Simulation summary

| crystal | symmetry | case | functional | result | experiment |
|---|---|---|---|---|---|
| Tl₂Sn | Cmcm, no. 63 | - | r2SCAN meta-GGA | density 9.87 g/cm^3; energy relative to competing phases 89 meV per atom; energy of cohesion 2.39 eV per atom; electronic DOS g(EF) 0.50 per eV per atom | - |
| K₃BP₂ | Immm, no. 71 | - | r2SCAN+rVV10 | density 1.82 g/cm^3; energy relative to competing phases 17 meV per atom; energy of cohesion 3.22 eV per atom | K3BP2 (monoclinic): density 1.802 g/cm³ (single crystal, X-ray density) |
| CuPt₂S₄ | P2/m, no. 10 | - | r2SCAN meta-GGA | density 7.71 g/cm^3; energy relative to competing phases -8 meV per atom; energy of cohesion 4.31 eV per atom | - |
| LuPaO₄ | R-3m, no. 166 | - | r2SCAN meta-GGA | density 10.27 g/cm^3; energy relative to competing phases 18 meV per atom; energy of cohesion 7.64 eV per atom | - |
| FeRh₃ | Cmmm, no. 65 | - | r2SCAN meta-GGA | density 11.24 g/cm^3; energy relative to competing phases 27 meV per atom; energy of cohesion 5.34 eV per atom; electronic DOS g(EF) 0.93 per eV per atom | - |
| K2Sc2Se3S | P21/m | - | r2SCAN+rVV10 | density 3.64 g/cm^3; energy relative to competing phases 4 meV per atom; energy of cohesion 4.61 eV per atom | - |
| brannerite-type MgV₂O₆ | C2/m, no. 12 | - | r2SCAN+rVV10 | density 3.76 g/cm^3; energy relative to competing phases -13 meV per atom; energy of cohesion 5.90 eV per atom | - |
| Be₂ZrF₈ | P-42m, no. 111 | - | r2SCAN meta-GGA | density 3.29 g/cm^3; energy of cohesion 5.51 eV per atom | - |
| YAgS₂ | Fd-3m, no. 227 | - | r2SCAN meta-GGA | density 5.00 g/cm^3; energy relative to competing phases 46 meV per atom | - |
| LaCdSn₂ | P4/mmm, no. 123 | - | r2SCAN meta-GGA | density 7.51 g/cm^3; electronic DOS g(EF) 0.528 per eV per atom | - |
| CuPdTe3 | R3m | - | optB86b-vdW | density 7.35 g/cm^3; energy relative to competing phases 43 meV per atom; electronic DOS g(EF) 0.42 per eV per atom | - |
| Ag3PF6 | P-31m | - | r2SCAN+rVV10 | density 5.71 g/cm^3; energy of cohesion 3.66 eV per atom; electronic DOS g(EF) 0.065 per eV per atom | - |
| ThTiGeO₆ | Cm, no. 8 | - | r2SCAN+rVV10 | density 6.60 g/cm^3; energy relative to competing phases 52 meV per atom; energy of cohesion 6.73 eV per atom | - |
| K₂TeI₂Cl₄ | Pnnm, no. 58 | - | r2SCAN+rVV10 | density 2.97 g/cm^3; energy relative to competing phases 95 meV per atom; energy of cohesion 2.60 eV per atom | - |
| Ba₂CaTi₃O₉ | Cmm2, no. 35 | - | r2SCAN meta-GGA | density 5.29 g/cm^3; energy relative to competing phases 28 meV per atom; energy of cohesion 6.45 eV per atom | - |
| SrAgP | P-6m2, no. 187 | - | r2SCAN+rVV10 | density 5.39 g/cm^3; energy relative to competing phases 47 meV per atom; energy of cohesion 3.73 eV per atom; electronic DOS g(EF) 0.11 per eV per atom | - |
| Rb₂Na₂BaP₂ | R-3m, no. 166 | - | r2SCAN meta-GGA | density 3.19 g/cm^3; energy relative to competing phases 36 meV per atom; energy of cohesion 2.37 eV per atom | - |
| BaZrTe₃ | Pnma, no. 62 | - | r2SCAN meta-GGA | density 5.78 g/cm^3; energy relative to competing phases 46 meV per atom; energy of cohesion 4.35 eV per atom | - |
| Sc₄Zr₄Pt₇Cu | Cmmm, no. 65 | no spin | r2SCAN meta-GGA | density 11.31 g/cm^3; energy of cohesion 6.19 eV per atom; electronic DOS g(EF) 0.742 per eV per atom | - |
| Bi2GeO5 | Cmc21 | - | r2SCAN meta-GGA | density 8.09 g/cm^3; energy relative to competing phases 8 meV per atom; energy of cohesion 4.36 eV per atom | - |
| PaSc3Cd4 | Im-3m | - | r2SCAN meta-GGA | density 7.21 g/cm^3; energy relative to competing phases 193 meV per atom; energy of cohesion 2.92 eV per atom; electronic DOS g(EF) 0.86 per eV per atom | - |
| Li₄SeBr₂ | Amm2, no. 38 | - | r2SCAN+D4 | density 2.95 g/cm^3 | - |
| NaScI2Cl6 | C2/m | - | r2SCAN+rVV10 | density 3.00 g/cm^3; energy relative to competing phases 81 meV per atom; energy of cohesion 3.07 eV per atom | - |
| CaLaH₄F | R3m, no. 160 | - | r2SCAN meta-GGA | density 3.74 g/cm^3; energy of cohesion 3.65 eV per atom | - |
| CaPdP | P6₃/mmc, no. 194 | - | r2SCAN meta-GGA | density 4.94 g/cm^3; energy relative to competing phases 14 meV per atom; energy of cohesion 4.31 eV per atom; electronic DOS g(EF) 0.59 per eV per atom | - |
| NaWO₃ | Im-3, no. 204 | - | r2SCAN meta-GGA | density 7.37 g/cm^3; energy relative to competing phases -2 meV per atom; energy of cohesion 5.81 eV per atom; electronic DOS g(EF) 0.21 per eV per atom | - |
| LiIn₃Bi | R3m, no. 160 | - | r2SCAN+rVV10 | density 6.10 g/cm^3; energy relative to competing phases 72 meV per atom; energy of cohesion 2.53 eV per atom; electronic DOS g(EF) 0.28 per eV per atom | - |
| LiCa₄Al₃N₆ | C2, no. 5 | - | r2SCAN meta-GGA | density 3.04 g/cm^3; energy relative to competing phases 155 meV per atom; energy of cohesion 4.67 eV per atom | - |
| NaAuTe | Pnma, no. 62 | - | r2SCAN meta-GGA | density 6.54 g/cm^3; energy relative to competing phases 14 meV per atom; energy of cohesion 2.87 eV per atom | - |
| RbHf₂AsS₃ | Pm, no. 6 | - | DFT (PBE) | density 5.11 g/cm^3; energy relative to competing phases -58 meV per atom; energy of cohesion 5.04 eV per atom | - |
| ZrNi₂Al₅ | I4/mmm, no. 139 | - | r2SCAN meta-GGA | density 4.93 g/cm^3; energy relative to competing phases 3 meV per atom; energy of cohesion 4.74 eV per atom; electronic DOS g(EF) 0.29 per eV per atom | - |
| RbSnI₃ | Pm-3m, no. 221 | - | r2SCAN+rVV10 | density 4.20 g/cm^3; energy relative to competing phases 67 meV per atom; energy of cohesion 2.69 eV per atom | - |